Within r2SCAN+rVV10 shifted to the HSE06 gap, C₁₈H₁₈N₂ in P-1 is found to have an onset of direct absorption at 1 per μm of 3.52 eV, a computed onset above band gap of 0.08 eV, an onset of direct absorption at 10 per μm of 3.77 eV, a direct absorption at 589 nm of 0.00 per μm and an efficiency of an ideal solar cell 0.5 μm thick by direct absorption of 1.1 %.
Within r2SCAN shifted to the HSE06 gap, BiCaO₅P in P-1 is found to have an onset of direct absorption at 1 per μm of 4.95 eV, a computed onset above band gap of 0.16 eV, an onset of direct absorption at 10 per μm of 5.38 eV, a direct absorption at 589 nm of 0.00 per μm and an efficiency of an ideal solar cell 0.5 μm thick by direct absorption of 0.0 %.
Within r2SCAN shifted to the HSE06 gap, AlNa₃O₁₂S₃ in R-3 is found to have an onset of direct absorption at 1 per μm of 8.88 eV, a computed onset above band gap of 1.18 eV, an onset of direct absorption at 10 per μm of 9.75 eV, a direct absorption at 589 nm of 0.00 per μm and an efficiency of an ideal solar cell 0.5 μm thick by direct absorption of 0.0 %.
C15H12FN3O2 in P-1 was studied in r2SCAN+rVV10 shifted to the HSE06 gap, where its onset of direct absorption at 1 per μm equals 3.68 eV, its computed onset above band gap equals 0.06 eV, its onset of direct absorption at 10 per μm equals 3.77 eV, its direct absorption at 589 nm equals 0.00 per μm and its efficiency of an ideal solar cell 0.5 μm thick by direct absorption equals 0.6 %.
Within r2SCAN shifted to the HSE06 gap, Gd₂O₅Pd₂ in P4₂/m is found to have an onset of direct absorption at 1 per μm of 3.20 eV, a computed onset above band gap of 0.25 eV, an onset of direct absorption at 10 per μm of 3.53 eV, a direct absorption at 589 nm of 0.00 per μm and an efficiency of an ideal solar cell 0.5 μm thick by direct absorption of 2.6 %.
Within r2SCAN shifted to the HSE06 gap, KO₆PaU in Imma is found to have an onset of direct absorption at 1 per μm of 4.43 eV, a computed onset above band gap of 0.64 eV, an onset of direct absorption at 10 per μm of 4.54 eV, a direct absorption at 589 nm of 0.00 per μm and an efficiency of an ideal solar cell 0.5 μm thick by direct absorption of 0.0 %.
double perovskite NiO₆Sr₂Te in C2/m was studied in r2SCAN+U shifted to the HSE06 gap, where its onset of direct absorption at 1 per μm equals 4.37 eV, its computed onset above band gap equals 0.55 eV, its onset of direct absorption at 10 per μm equals 4.77 eV, its direct absorption at 589 nm equals 0.00 per μm and its efficiency of an ideal solar cell 0.5 μm thick by direct absorption equals 0.0 %.
Within r2SCAN+rVV10 shifted to the HSE06 gap, BiPS₄ (bismuth thiophosphate) in P2₁/c is found to have an onset of direct absorption at 1 per μm of 3.00 eV, a computed onset above band gap of 0.25 eV, an onset of direct absorption at 10 per μm of 3.20 eV, a direct absorption at 589 nm of 0.00 per μm and an efficiency of an ideal solar cell 0.5 μm thick by direct absorption of 4.7 %.